Simulation summary

Task: estimate the SG4 result for Cu₂Hf (P6/mmm, #191) (+0.75% (0001) biaxial strain).
Answer: D(E) averaged from about 0.2 eV below to about 0.2 eV above E_F 0.504 states/eV per atom, average Fermi velocity 4.456 10⁵ m/s and mean in-plane normal stress in the tension-positive convention 1.583 GPa

Task: estimate the HSE06 hybrid DFT result for Zr₂HfN (Immm, #71).
Answer: theoretical bandgap 0.00 eV

Q: What does HSE06 hybrid DFT give for TiCdTeO₆ (P312, #149)?
A: The formation energy per atom is -1.78 eV per atom.

Task: estimate the r2SCAN meta-GGA result for Ni2AgAu (P2/m).
Answer: formation energy per atom 0.24 eV per atom

Task: estimate the r2SCAN+rVV10 result for NbWS2Te2 (P-6m2) (on the lattice of TiWS2Te2).
Answer: D(E) averaged from about 0.2 eV below to about 0.2 eV above E_F 0.796 states/eV per atom

Task: estimate the DFT (PBEsol) result for Lu2SSe2 (Immm).
Answer: formation energy per atom -1.86 eV per atom

Q: What does HSE06 hybrid DFT give for TaRuNi4 (F-43m)?
A: The D(E) averaged from about 0.2 eV below to about 0.2 eV above E_F is 0.686 states/eV per atom, the DOS spin polarization near E_F is -42.15 % and the max. atomic spin moment m_s is 1.063 μ_B.

Q: What does PBE0 give for In3Al2P3As2 (R3m) (at 3 GPa)?
A: The theoretical min. direct gap is 2.331 eV.

Task: estimate the vdW-DF3-opt1 result for BiSb₃Se₄Te₂ (Pm, #6) (remark: doubtful: the gap is so narrow that the bands may be inverted).
Answer: effective mass of electrons 0.11 m₀

Q: What does DFT (PBEsol) give for ordered Mg₀.₅Cd₀.₂₅Zn₀.₂₅Te (Pmm2, #25)?
A: The formation energy per atom is -0.60 eV per atom.

Task: estimate the r2SCAN meta-GGA result for Sn₄O₅ (I4/m, #87).
Answer: formation energy per atom -0.99 eV per atom

Q: What does HSE06 hybrid DFT give for Ag2In (Immm)?
A: The D(E) averaged from about 0.2 eV below to about 0.2 eV above E_F is 0.272 states/eV per atom.

Task: estimate the SCAN result for ordered Zr₀.₅Ti₀.₅S₂ (Imma, #74) (remark: doubtful: it includes the strain energy of another functional's geometry).
Answer: excess enthalpy over a mechanical mixture of Fd3̄m TiS₂ and Fd3̄m ZrS₂ 13.24 meV/atom

Task: estimate the HLE16 result for LiTiRhPb (F-43m) (at 2.5 GPa).
Answer: birefringence (n_e − n_o) 0.000

Q: What does HSE12s+SOC give for GaPt₄Ba (F4̄3m, #216)?
A: The theoretical bandgap is 0.00 eV.

Q: What does r2SCAN meta-GGA give for Pb₃BeS₄ (I4̄2m, #121)?
A: The atomic volume is 28.8 Å³/atom.

Task: estimate the r2SCAN meta-GGA result for Y2Cu3Zn (R-3m) (on the lattice of Y2Ir3Zn).
Answer: nearest-neighbor distance averaged over all atoms 2.704 Å and mean bond length between the Cu site and its 12 nearest neighbours 2.893 Å

Q: What does MACE-MPA-0 (machine-learned potential) give for GaInB₂P₃Sb (Cm, #8) (remark: doubtful: it relaxed to a cell whose proportions differ from the given one's by over 8%)?
A: The lowest optical phonon frequency at Γ (imaginary shown as negative) is 47.35 cm^-1.

Q: What does SevenNet-l3i5 (machine-learned potential) give for Co₂YSiP (I4mm, #107)?
A: The K_0 is 143 GPa.

Q: What does mBEEF give for RuNb₅ (P4/mmm, #123)?
A: The D(E) averaged from about 0.2 eV below to about 0.2 eV above E_F is 0.756 states/eV per atom.

Q: What does vdW-DF3-opt2 give for ordered Mg₀.₅Zn₀.₅I (P6₃/mmc, #194)?
A: The effective mass of electrons is 0.48 m₀.

Q: What does r2SCAN meta-GGA give for Cd₂Mg₂KAs₃ (R3̄m, #166)?
A: The lattice thermal conductivity at 300 K, averaged over x, y and z is 1.829 W m-1 K-1, the basal-plane (⊥ c) lattice thermal conductivity at T = 300 K is 2.274 W m-1 K-1, the κ_L,c(300 K) is 0.939 W m-1 K-1 and the Tr(κ_L)/3 at 300 K with zero isotopic mass variance is 1.841 W m-1 K-1.

Q: What does PET-OMAD-S+D3(BJ) (machine-learned potential) give for Ag₂SrS₂ (I4/mmm, #139)?
A: The lowest optical phonon frequency at Γ (imaginary shown as negative) is 51.97 cm^-1.

Task: estimate the r2SCAN meta-GGA result for CuNbTiHf (P4mm, #99) (constrained to the HfTiNbAu lattice).
Answer: resistivity–mean free path product in the basal plane 6.728 10⁻¹⁶ Ω m² and product of resistivity and electron mean free path along the c direction 12.38 10⁻¹⁶ Ω m²